{"formula": "fourth transition state in the aqueous cleavage of the Si-Si bond of SiHF2-SiH3 (a cluster model of silicon) by HF2⁻ with NH4⁺", "case": "3 further explicit waters, etchant at 1 mol/L, its parts already together, associative path; at this point: 2 H transfers", "xc": "ωB97M-V/SMD//B3LYP-D4", "intrinsic atomic orbital charge on the central Si [e]": 1.80, "intrinsic atomic orbital charge on the leaving Si [e]": -0.14}
{"formula": "amorphous phase of InGaZnO₄ (270 K/ps quench)", "case": "Zn atom (bonded to 4 O; 3.94 Å from the defect) at an O vacancy with one H 2.3 Å away (charge -1; as H on metal; the missing O was bonded to 2 In and 2 Zn; the metals nearest to the vacant site are Zn at 1.6 Å, In at 1.8 Å, Zn at 1.9 Å, In at 2.3 Å and Ga at 3.4 Å)", "xc": "HSE06 on r2SCAN geometries", "remark": "such values missed their lab check; a learned potential made the glass; it may ionize in a larger cell; metals trap two of the electrons, and in HSE06 such forms are almost never as stable as charge +1; the sign means little, as η is near 1", "quadrupole coupling C_Q of ⁶⁷Zn [MHz]": -10.0}
{"formula": "an O vacancy in amorphous Ga-Zn oxide (Ga:Zn = 1:2)", "case": "mean over sites", "xc": "HSE06 (relaxed in HSE06) + transition-state theory with r2SCAN prefactors", "remark": "a learned potential made the glass; not checked against measurements", "log10 of the lowest-barrier hop's rate per second (charge +2, the vacancy moves, at 100 °C)": 2.5, "log10 of the lowest-barrier hop's rate per second (charge +2, the vacancy moves, at 250 °C)": 5.5}
{"formula": "an interstitial O2 molecule in amorphous Ga-Zn oxide (Ga:Zn = 1:1)", "case": "mean over sites beside voids", "xc": "HSE06", "remark": "a learned potential made the glass; not checked against measurements, and a related check on crystals missed", "transition level below conduction band (0/-2) [eV]": 0.95, "transition level below conduction band (0/-1) [eV]": 0.98, "transition level below conduction band (-1/-2) [eV]": 0.92}
{"formula": "alpha-CaF₂", "case": "Crᵢ, in the lowest form on its migration path", "xc": "PBEsol", "remark": "depends on the cell's size; the supercell may bias an open shell's anisotropy; not checked against measurements", "isotropic principal value of the elastic dipole (positive if it expands the crystal) (charge +1, Fermi level at the valence band top) [eV]": 7.4}
{"formula": "Si(100)-(2×1), with one H on each dimer atom", "case": "etch step Br2(g) → Br (held as an anion, near the surface but with no covalent bond to it) + Br (on a further Si and its neighbour Si), with the surface's Si-Si parted (the first reaction of Br2 near the Si-Si dimer bond of (*Si)2(*SiH)SiBr), 1.18 nm² cell", "xc": "r2SCAN+rVV10", "remark": "so low a frequency is only rough", "lower bound on the transition state's imaginary frequency [cm-1]": 48}
{"formula": "interfacial Mo in coherently matched Ir(111)/Ru(0001)", "case": "one solute atom per 0.77 nm², matched at 1:1 surface cells, rotated by 0°, Ru strained by 0.5% and 0.5%", "xc": "r²SCAN", "remark": "this method missed its lab check; an idealized interface, with no sites tried inside the Ru; the conductor would break within itself first", "Rice-Wang change in the work of separation per solute atom (negative if embrittling) (solute on the Ru fracture surface) [eV]": 2.13, "change in the work of separation per area (solute on the Ru fracture surface) [J/m²]": 0.44}
{"formula": "Hf₀.₅Zr₀.₅O₂ (Pca2₁)", "case": "(101) film at +1% biaxial strain, one quasi-random Hf16Zr16O64 cell, uniform polarization reversal with the polar and spacer layers swapping roles", "xc": "r2SCAN+rVV10", "remark": "another path to the same state is lower", "volume per cation site (at the transition state) [Å³]": 35.92, "theoretical band gap (at the transition state) [eV]": 5.01}
{"formula": "a-InGaZnO (In:Ga:Zn = 2:3:1)", "case": "Zn atom (neighbours O at 1.92, 1.93, 1.98 and 2.08 Å; nearest metal Ga at 2.84 Å), defect-free, quenched sample 6", "xc": "HSE06 ΔSCF on r2SCAN geometries", "remark": "not checked against measurements; a learned potential made the glass", "core-level Zn 2p binding-energy shift (relative to its element's mean in the defect-free film) [eV]": 0.16}
{"formula": "bixbyite In2O3", "sg": "Ia-3", "case": "Mo on In's site, charge +2, spin 1/2, on the In site with 6 O at a mean 2.19 Å, about C2 symmetry, nucleus: In with 6 O at 2.17 to 2.22 Å, 5.12 Å from the atom with the most spin", "xc": "HSE06", "remark": "the isotropic part lacks core polarization", "principal ¹¹⁵In hyperfine value (smallest in size) [MHz]": 7.18, "principal ¹¹⁵In hyperfine value (middle in size) [MHz]": 7.21, "principal ¹¹⁵In hyperfine value (largest in size) [MHz]": 7.91}
{"formula": "anatase (TiO₂)", "case": "(N_{O} + N_{O}) complex, charge +2, Ci but nearly C2h symmetry, atom: the other of the defect's two N, with 1 N and 3 Ti as neighbours", "xc": "r²SCAN", "single-atom (Einstein) wavenumber (stiffest axis, with all other atoms held) [cm-1]": 1112, "single-atom (Einstein) wavenumber (middle axis, with all other atoms held) [cm-1]": 649, "single-atom (Einstein) wavenumber (softest axis, with all other atoms held) [cm-1]": 300}
{"formula": "Co", "sg": "Fm-3m", "case": "N_i-O_i defect pair, 108-site supercell, 2.54 Å apart, sharing 2 host neighbours, N beside 6 Co, O beside 6 Co", "xc": "RPBE on rescaled r2SCAN geometries", "remark": "not checked against measurements", "binding energy (positive if they attract) [eV]": -0.084}
{"formula": "sapphire (Al₂O₃)", "case": "(F_{O} + Mg_{Al}) complex, charge +1, spin 1/2, about C1 symmetry, nucleus: Al with 6 O at 1.82 to 2.08 Å, 2.08 Å from the atom with the most spin", "xc": "HSE06", "remark": "HSE06, which gave the structure, may spread the hole too far; the isotropic part lacks core polarization", "principal ²⁷Al hyperfine value (smallest in size) [MHz]": -7.60, "principal ²⁷Al hyperfine value (middle in size) [MHz]": -10.1, "principal ²⁷Al hyperfine value (largest in size) [MHz]": -10.5}
{"formula": "solid Ru(thd)3", "case": "molecular crystal, space group C2/c, 4 formula units per primitive cell, hypothetical packing copied from the Sc analogue, an ordered model of a disordered crystal", "xc": "r2SCAN+rVV10//rev-vdW-DF2", "remark": "the same calculation in rev-vdW-DF2 missed its lab check on differences between like compounds", "static sublimation energy (no vibrations) [kJ/mol]": 158.2, "sublimation enthalpy at 298 K (estimated as the static energy minus 2RT) [kJ/mol]": 153.3}
{"formula": "amorphous oxide of In and Zn in the atomic ratio 1:1", "case": "O atom (of a hydroxyl; neighbours Zn at 1.90 Å (which has 4 O), Zn at 2.03 Å (4 O), In at 2.35 Å (5 O); H at 1.002 Å; 1.0 Å from the defect) at interstitial H (charge +1; as a hydroxyl; nearest metals Zn at 2.5 Å, Zn at 2.5 Å, In at 2.7 Å, In at 3.0 Å and In at 3.0 Å)", "xc": "LAK on r2SCAN geometries", "remark": "such values missed their lab check; a learned potential made the glass", "quadrupole coupling C_Q of ¹⁷O [MHz]": -4.51, "field-gradient asymmetry η": 0.09}
{"formula": "Ruddlesden-Popper Sr5Ti4O13 with 2 La for Sr and 2 Sc for Ti in 2 formula units", "case": "lowest arrangement found, stress-free, space group P-1", "xc": "DD-PBE0 on r2SCAN+rVV10 geometries", "remark": "not checked against measurements", "theoretical band gap [eV]": 3.67}
{"formula": "a shorted capacitor of polar (Pca21) Hf0.5Zr0.5O2 (001) between O-ended IrO2(100) electrodes", "case": "8 cation planes thick, ordered alloy, rutile IrO2 strained to fit the film, abrupt single-domain model, polarization counted from cubic fluorite, with 1/2 N added for each outermost cation at its top interface, polarized away from the top interface, planes counted from the interface that the polarization points away from", "xc": "r2SCAN+rVV10", "remark": "not checked against measurements; an electrode reconstructed", "density of states at the Fermi level in cation plane 1 [per eV per cation]": 0.040, "density of states at the Fermi level in cation plane 2 [per eV per cation]": 0.0018, "density of states at the Fermi level in cation plane 3 [per eV per cation]": 0.00012, "density of states at the Fermi level in cation plane 4 [per eV per cation]": 9.7e-06, "density of states at the Fermi level in cation plane 5 [per eV per cation]": 1.3e-05, "density of states at the Fermi level in cation plane 6 [per eV per cation]": 0.00015}
{"formula": "m-HfO₂", "case": "(Al_{Hf} + Sr_{Hf}) complex, charge -3", "xc": "r²SCAN", "Bader charge of O (one atom 4.0 Å from the defect's centre) [e]": -1.35, "Bader charge of O (one atom 4.3 Å from the defect's centre) [e]": -1.35}
{"formula": "a-InGaZnO (In:Ga:Zn = 3:1:1)", "case": "O atom (neighbours Ga at 1.83 Å (which has 4 O), Zn at 1.96 Å (3 O), In at 2.09 Å (5 O); 2.73 Å from the defect) at interstitial H (charge -1; as H on metal; nearest metals Zn at 1.6 Å, In at 1.9 Å, In at 3.0 Å, In at 3.4 Å and In at 3.5 Å)", "xc": "r²SCAN", "remark": "not checked against measurements; a learned potential made the glass; usually not the lowest form at this charge; without the cell's charged background, about 0.2 eV higher per unit of positive charge; with the core hole its sign may differ", "initial-state O 1s binding-energy shift (relative to its element's mean in the defect-free film) [eV]": -0.44, "initial-state O 1s binding-energy shift (relative to the same atom without the defect) [eV]": -0.64}
{"formula": "α-cristobalite SiO₂(101) with single silanols (one OH per surface Si) at 4.9 per nm²", "case": "reaction O-Zr(NEtMe)3* + O3 → O-Zr(NEtMe)2(NMeCHMe-OOOH)* (oxidant's insertion; following O-H* + Zr(NEtMe)4 → O-Zr(NEtMe)3* + HNEtMe; the grafted Zr is bonded to one O and one OH of the surface), 1.63 nm² cell", "xc": "HSE06-D3(BJ)//r2SCAN+rVV10", "remark": "not checked against measurements; an electron probably moves on adsorption; its electronic state is in doubt; the surface has already gained unpaired spins", "adsorption energy before reaction (negative if bound) [eV]": -1.35}
{"formula": "KTaO₃", "sg": "Pm-3m", "case": "cubic perovskite structure, in shear on (001) along [110], other stresses relaxed", "xc": "RPBE", "remark": "the same calculation in r2SCAN missed its lab check; in r2SCAN an instability sets in before the peak", "ideal shear strength (first peak of the true stress) [GPa]": 33.9}
{"formula": "a-InGaZnO (In:Ga:Zn = 1:4:1)", "case": "O atom (bonded to 3 Ga at 1.82 to 1.97 Å), defect-free, quenched sample 6", "xc": "r2SCAN with semicore states", "remark": "such values missed their lab check; a learned potential made the glass", "quadrupole coupling C_Q of ¹⁷O [MHz]": 5.45}
{"formula": "BCl₃ adsorption on the pristine 2×1 diamond(100) surface with symmetric dimers", "case": "coverage 0.99 per nm², intact", "xc": "rev-vdW-DF2//r2SCAN+rVV10", "remark": "the same calculation in r2SCAN+rVV10 missed its lab check; at best metastable, as a reacted form is lower in r2SCAN+rVV10", "adsorption energy (negative if bound) [eV]": -0.37}
{"formula": "bare Ru(0001) surface", "case": "band of the umbrella of CH3 bonded to Si (one mode per cell) at the reacting site before the step SiMe3* → SiMe2* + Me* (earlier: SiMe3(NMe2) dissociates at its bond to NMe2), 1.0 nm² cell", "xc": "rev-vdW-DF2", "remark": "such values missed their lab check in r2SCAN+rVV10", "harmonic wavenumber [cm-1]": 1203}
{"formula": "BH3 adsorbed on Rh(111) precovered with 2.5 Me-amd per nm²", "case": "1.57 nm² cell, Me-amd: N,N'-dimethylacetamidinate", "xc": "r2SCAN+rVV10//rev-vdW-DF2", "remark": "the same calculation in rev-vdW-DF2 missed its lab check on clean surfaces; the slab's lower magnetic state isn't used", "adsorption energy (negative if bound) [eV]": -3.00}
{"formula": "bare β-Mo₂N(001)", "case": "ordered monolayer of the amine C4H11N (R-NH2 → RNH2*, R = butyl), 5.54 molecules per nm², 1 per cell", "xc": "r2SCAN+rVV10 on rev-vdW-DF2 geometries", "remark": "not checked against measurements; r2SCAN+rVV10's magnetism here may be an artefact", "work function of the uncoated surface [eV]": 3.81}
{"formula": "amorphous Ga-Zn oxide (Ga:Zn = 1:5)", "case": "O atom (neighbours Ga at 1.83 Å (which has 4 O), Zn at 2.04 Å (4 O), Zn at 2.08 Å (4 O), Zn at 2.23 Å (5 O); 3.88 Å from the defect) at an O vacancy (charge +2; the missing O was bonded to 4 Zn; nearest metals Zn at 1.6 Å, Zn at 1.9 Å, Zn at 2.2 Å, Zn at 2.5 Å and Zn at 3.1 Å), 1 eV broadening, energy scale calibrated to ZnO's measured peak", "xc": "r2SCAN with a full core hole", "remark": "such values missed their lab check; a learned potential made the glass; includes a lasting rearrangement of the glass", "onset of the O K-edge absorption (where the cross-section reaches 0.25 Mb) [eV]": 532.05, "centroid of the O K-edge absorption (over 528 to 548 eV) [eV]": 538.50, "peak energy of the O K-edge absorption (1st of 2 peaks) [eV]": 534.1, "peak energy of the O K-edge absorption (2nd of 2 peaks) [eV]": 541.5}
{"formula": "zircon-type HfSiO₄", "case": "(Si_{Hf} + Si_{Hf}) complex, charge +2, C1 symmetry, atom: the other of the defect's two Si, with 4 O as neighbours", "xc": "r²SCAN", "remark": "further local modes may be missing", "on-site force constant (stiffest axis, with all other atoms held) [eV/Å²]": 57.9, "on-site force constant (middle axis, with all other atoms held) [eV/Å²]": 43.1, "on-site force constant (softest axis, with all other atoms held) [eV/Å²]": 32.2}
{"formula": "amorphous oxide of In and Ga in the atomic ratio 2:1", "case": "Ga atom (bonded to 4 O at 1.77 to 1.89 Å), defect-free, quenched sample 4", "xc": "LAK on r2SCAN geometries", "remark": "such values missed their lab check; a learned potential made the glass", "quadrupole coupling C_Q of ⁷¹Ga [MHz]": 23.9}
{"formula": "MgO", "sg": "Fm-3m", "case": "Cu on Mg's site, charge +1, spin 1, about Oh symmetry, nucleus: Mg with 6 O at 2.07 to 2.21 Å, 4.24 Å from the atom with the most spin, mean of 6 alike", "xc": "PBEsol on HSE06 geometries", "remark": "the isotropic part lacks core polarization", "isotropic ²⁵Mg hyperfine coupling a [MHz]": -0.56, "axial ²⁵Mg hyperfine coupling b (A∥ = a + 2b) [MHz]": -0.20}
{"formula": "Ru₂Al₃", "sg": "I4/mmm", "case": "ruthenium atoms randomly occupying aluminum lattice sites, 6.0 per 100 lattice sites, or 10% of the Al sites, begun with parallel moments", "xc": "r2SCAN on PBEsol geometries", "remark": "this functional tends to overestimate metals' moments", "mean size of an atom's magnetic moment [μB]": 0.05, "largest size of an atom's magnetic moment [μB]": 1.57}
{"formula": "shorted capacitor of monoclinic (P21/c) ZrO2 (001) between Ni(001) electrodes", "case": "8 cation planes thick, clamped to the polar phase's lattice, twofold axis a along the polar phase's long axis, fcc Ni strained to fit the film, abrupt single-domain model, at the wider of its two interfaces", "xc": "r2SCAN+rVV10", "remark": "not checked against measurements", "areal density of contacts from the film's O to the electrode's Ni [per nm²]": 11.3, "shortest length of contacts from the film's O to the electrode's Ni [Å]": 1.93, "mean length of contacts from the film's O to the electrode's Ni [Å]": 1.96, "areal density of contacts from the film's Zr to the electrode's Ni [per nm²]": 26.3, "shortest length of contacts from the film's Zr to the electrode's Ni [Å]": 2.60, "mean length of contacts from the film's Zr to the electrode's Ni [Å]": 3.14}